Calculated properties

According to DFT-PBEsol, an isolated W adatom at the A step of stepped Mg(0001) (square microfacet) (remark: the same calculation in r2SCAN+rVV10 missed its lab check on metal adatoms; the adatom is metastable, as it's lower once it enters or rearranges the surface) has an adsorption energy at the step's foot, from the free atom (negative if bound) of -3.925 eV. At the harmonic transition-state theory on optB88-vdW//rev-vdW-DF2 level, loss of the ethylcyclopentadienyl ligand from adsorbed Al(N(CH3)2)2(EtCp), giving Al(N(CH3)2)2* and EtCp*, on Al-terminated NiAl(100) (remark: the same calculation in rev-vdW-DF2 missed its lab check on barriers; an adsorbate's ring lies on the surface, and has nearly left its metal; the barrier may be far too high, as the path may not begin at the reactant's lowest pose; an earlier saddle may be higher; no saddle was found on the path) shows a log10 of the forward rate constant in s⁻¹ (200 °C) of 10.1, a log10 of the forward rate constant in s⁻¹ (300 °C) of 11.2 and a log10 of the forward rate constant in s⁻¹ (400 °C) of 12.1. According to ωB97M-V//r2SCAN+rVV10, the reaction Ga(CH3)* + Cl* + CH4(g) → Ga(CH3)2* + HCl(g) at a top Ga atom (originally bonded to 3 N and 2 Cl) on GaN(0001), with three Cl for every four top Ga atoms (1.05 nm² cell) (remark: not checked against measurements; a state may be metastable; the polar slab has an unscreened field) has a reaction energy of the ligand's uptake of 4.32 eV. According to HSE06 ΔSCF on r2SCAN+rVV10 geometries, a surface Al atom (bonded to 3 O, and to N of the adsorbate; 0.3 Å above the adsorbate-free surface's top heavy atom) beside intact adsorbed HNEt2 on bare α-Al2O3(0001) (coverage 0.73 per nm²) (remark: its calibration, in a metal, may not carry over) has a core-level Al 2p3/2 binding energy (from the vacuum level of the adsorbate-free surface, calibrated to one measured line) of 78.12 eV. According to PBE0-D3(BJ)/SMD//B3LYP-D4, the aqueous cleavage of the Zr-O bond of Zr(OH)3-OZr(OH)3 (a cluster model of ZrO2) by HF2⁻ (6 further explicit waters, etchant at 1 mol/L, an alternative to the lowest path found, a path on which the metal first binds the new group) (remark: this method missed its lab check; the metal has fewer neighbors than in many solids, so may react far more easily than its film; the metal may hold too few waters; ωB97M-V's barriers on metals are below measured ones; forms with a further bridge, which can be much lower, were left out) has a Gibbs energy barrier at 25 °C (largest rise from the reactants or any minimum reached first) of 56.3 kJ/mol. According to r2SCAN+rVV10, oxygen-substituted layered hexagonal Al0.75Sc0.25N, held flat, with O on 6.25% of anion sites and charge-compensating vacancies on 2.08% of cation sites (clamped to the wurtzite phase's (0001) plane at -2% biaxial strain, one quasi-random Al35Sc12N45O3 cell) has an effective coordination number of Al of 3.2, a mean bond length of Al of 1.793 Å, an effective coordination number of Sc of 4.1, a mean bond length of Sc of 2.002 Å, an effective coordination number of N of 3.2 and a mean bond length of N of 1.831 Å. According to HSE06 on r2SCAN geometries, a Ga atom (with a share of the trapped electrons; neighbours O at 1.86, 1.91 and 2.00 Å; nearest metal In at 2.85 Å; 3.43 Å from the defect) at an O vacancy holding one H (charge -1; as H on metal; the missing O was bonded to 2 In and 2 Ga; nearest metals Ga at 1.8 Å, In at 2.3 Å, In at 2.6 Å, Ga at 3.4 Å and Ga at 3.5 Å) in amorphous In-Ga oxide (In:Ga = 3:1) (remark: such values missed their lab check; a learned potential made the glass; the structure isn't a minimum in HSE06; it may ionize in a larger cell; metals trap two of the electrons, and in HSE06 such forms are almost never as stable as charge +1; includes a lasting rearrangement of the glass; the sign means little, as η is near 1) has a quadrupole coupling C_Q of ⁷¹Ga of 16.4 MHz and a field-gradient asymmetry η of 0.95. According to r2SCAN+rVV10, C-doped m-HfO2 (P21/c), 3.12% of anion sites substituted, with 3.12% compensating O vacancies (stress-free, Hf32C2O60 cell) (remark: not checked against measurements) has a shortest edge of the pseudocubic cell of 5.120 Å, a middle edge of the pseudocubic cell of 5.175 Å and a longest edge of the pseudocubic cell of 5.302 Å. At the HSEsol level, the complex formed by Ag substituting for Zn and a missing Zn atom (Ag_Zn–V_Zn) in zincblende ZnS (in its lowest form at each charge) (remark: not checked against measurements) shows a relaxation volume (charge -2, Fermi level at the valence band top) of -2.9 Å³, a relaxation volume (charge -2, Fermi level at the conduction band bottom) of -21.6 Å³, a slope of the formation energy with tensile biaxial strain in the (001) plane (charge -2, Fermi level at the valence band top, minimum over orientations) of -1 meV/%, a slope of the formation energy with tensile biaxial strain in the (001) plane (charge -2, Fermi level at the valence band top, maximum over orientations) of 38 meV/%, a slope of the formation energy with tensile strain under uniaxial stress along [110] (charge -2, Fermi level at the valence band top, minimum over orientations) of -4 meV/% and a slope of the formation energy with tensile strain under uniaxial stress along [110] (charge -2, Fermi level at the valence band top, maximum over orientations) of 43 meV/%. At the DD-PBE0 on r2SCAN+rVV10 geometries level, perovskite CaTiO3 with 2 Er for Ti and 1 O vacancy in 8 formula units (lowest arrangement found, stress-free, space group P1) (remark: not checked against measurements; 4f levels left out) shows a calculated band gap of 5.09 eV. According to r2SCAN+rVV10//rev-vdW-DF2, the reaction CH3CH2I* → C2H5* + I* on Rh(111) precovered with 1.9 acac per nm² (1.57 nm² cell, acac: acetylacetonate) (remark: not checked against measurements; the slab's lower magnetic state isn't used) has a reaction energy (each species adsorbed separately) of -1.65 eV. At the PBEsol on HSE06 geometries level, an O vacancy with added 2 F (charge 0; 1.4 Å into the amorphous InGa3Zn2O8 from the interface; nearest its centre are F at 1.1 Å, F at 1.5 Å and Ga at 2.0 Å) in a stack of bilayer of a-HfO2 on top of a-InGa3Zn2O8 (remark: atoms' shifts narrowly missed their lab check; one small model of the interface; includes a wider rearrangement of the stack) shows an initial-state Ga 2p binding-energy shift caused by the defect (one atom 2.0 Å from the defect's centre) of 0.22 eV, an initial-state Hf 4f binding-energy shift caused by the defect (one atom 2.2 Å from the defect's centre) of -0.50 eV, an initial-state O 1s binding-energy shift caused by the defect (one atom 2.4 Å from the defect's centre) of 0.20 eV, an initial-state Ga 2p binding-energy shift caused by the defect (one atom 2.7 Å from the defect's centre) of 0.14 eV, an initial-state O 1s binding-energy shift caused by the defect (one atom 2.8 Å from the defect's centre) of -0.48 eV and an initial-state O 1s binding-energy shift caused by the defect (mean over 2 atoms 2.9 Å from the defect's centre) of 0.16 eV. According to DFT-PBEsol, diffusion of the pair of substitutional Mo and a vacancy on Ni sites along the (110) twin boundary in MnP-type NiSi (remark: not checked against measurements) has a migration barrier (along [001]) of 2.34 eV, a migration barrier (along [1-10]) of 2.34 eV, a migration barrier in the easiest direction minus the bulk's of 0.23 eV and a migration barrier in the easiest direction minus the bulk's, plus the segregation energy of -0.66 eV. According to HSE06 ΔSCF on r2SCAN+rVV10 geometries, an F atom (bonded to Mo; accepting an H bond from O) of intact adsorbed MoF6 on hydroxylated m-HfO2(-111) with 2.3 terminal OH, 2.3 bridging OH and 2.3 H2O per nm² (coverage 0.76 per nm²) (remark: not checked against measurements; a bond of the surface opens; less sure, as electrons probably drifted into a level that the hole pulls down) has a core-level F 1s binding-energy shift (relative to F bonded to Mo in gaseous MoF6) of -2.96 eV. According to RPBE, Ir-site Sn at the [1-10] symmetric tilt Σ3 (111) grain boundary in CsCl-type IrAl (one solute atom per 0.62 nm²) (remark: not checked against measurements) has a segregation energy from a substitutional site in bulk IrAl (negative if bound) (most stable site) of -2.81 eV. At the transition-state theory on PBEsol with r2SCAN+rVV10's prefactor level, one adsorbed Nb atom on the bare (10-10) surface of AlN (remark: the same calculation in r2SCAN+rVV10 missed its lab check on barriers; assumes that the spin changes freely along the path; functionals disagree on its spin) shows a rate per path of hopping in the second easiest direction (25 °C) of 2.5e-36 s⁻¹, a rate per path of hopping in the second easiest direction (100 °C) of 1.6e-26 s⁻¹, a rate per path of hopping in the second easiest direction (250 °C) of 2.5e-15 s⁻¹ and a rate per path of hopping in the second easiest direction (400 °C) of 4e-09 s⁻¹. According to r2SCAN+rVV10, a short-circuited CoSi2(001)/Hf0.5Zr0.5O2(001)/CoSi2(001) capacitor with a ferroelectric Pca2_1 film and Si-terminated electrodes (8 cation planes thick, ordered alloy, fluorite-type CoSi2 strained to fit the film, abrupt single-domain model, polarization counted from cubic fluorite, with 1/2 O added and 1/2 H added for each outermost cation at its top interface, polarized away from the top interface) (remark: not checked against measurements; the electrode is strained by up to 5.1%; an electrode reconstructed) has an out-of-plane polarization in the film's middle as a share of the bulk's of 85 %. According to optB88-vdW//rev-vdW-DF2, the reaction Zr(CH3O)(MeCp)2(CH3)* + H* → Zr(CH3O)(MeCp)2* + CH4* on Al-terminated D023-ZrAl3(110) (remark: the same calculation in rev-vdW-DF2 missed its lab check) has an activation barrier from the separately adsorbed reactants of 0.71 eV. At the r2SCAN+rVV10 with HSE06 band edges level, Co at an interstitial site (Co_i) in Ge4Se3S in P-1 (an ordered alloy) (remark: a lower state may be missing; a further charge may be stable; a charge may not be stable) shows a highest stable charge of 2 e. According to optB88-vdW//rev-vdW-DF2, the loss of one N atom from adsorbed N2O to the Ru(0001) surface, leaving NO* and N*, at a CH2CHCH2 precoverage of 2.9 per nm² (1.02 nm² cell) (remark: not checked against measurements) has a reaction energy (each species adsorbed separately) of -1.97 eV. According to DFT-r2SCAN, the complex formed by Ca substituting for Ga and Si substituting for Ga (Ca_Ga–Si_Ga) in beta-Ga2O3 (charge 0, at a 6-fold site of Ga and a 4-fold site of Ga, C1 symmetry, local vibrational mode: the 2nd highest of 4) has a share of the mode's kinetic energy (on an O 1.65 Å from the defect's Si) of 0.40, a share of the mode's kinetic energy (on the defect's Si) of 0.36 and a share of the mode's kinetic energy (on an O 1.66 Å from the defect's Si) of 0.12. According to DFT-r2SCAN, an O atom (neighbours Zn at 1.91 Å (which has 5 O), Zn at 1.93 Å (5 O), Zn at 1.95 Å (5 O), Ga at 2.08 Å (5 O); 3.65 Å from the defect) at an O vacancy holding one H (charge +1; as H on metal; the missing O was bonded to 2 In and 2 Zn; nearest metals Zn at 2.0 Å, In at 2.1 Å, In at 2.1 Å, Ga at 3.7 Å and Ga at 3.7 Å) in amorphous 5:1:6 indium-gallium-zinc oxide (remark: not checked against measurements; a learned potential made the glass; includes a lasting rearrangement of the glass; without the cell's charged background, about 0.2 eV higher per unit of positive charge; with the core hole its sign may differ) has an initial-state O 1s binding-energy shift (relative to its element's mean in the defect-free film) of -0.58 eV and an initial-state O 1s binding-energy shift (relative to the same atom without the defect) of -0.33 eV. At the DFT-r2SCAN level, amorphous NbN with one added Li atom (relaxed from the largest voids, mean over sites) (remark: a learned potential made the glass) shows a Bader charge of Li (at rest) of 0.86 e, a Bader volume of Li (at rest) of 2.8 Å³, a magnetic moment of Li (at rest) of 0 μB and a distance from Li to its nearest atom (at rest) of 1.97 Å. At the rev-vdW-DF2 level, a bilayer of ZrSSe (S-Zr-Se from the bottom) on PtSe2 in AbC CaB stacking (sites lettered from the bottom, anions in capitals, strained to a common lattice) (remark: not checked against measurements) shows an electrostatic potential step (vacuum above minus below) of -178.3 mV.